We ran DFT (PBEsol) on the (100) surface of In2GaAlTe4 [I-42m] (8.3 Å film) and found that its ionization potential is 5.05 eV. We ran r²SCAN+D3(BJ) on a nanosheet of In2S2Se [#166] (2 ML) (remark: doubtful: the cells may differ in a second way, such as a distortion that only some of them made, so their differences needn't come from the stated change) and found that its cleavage energy is 0.26 J m⁻².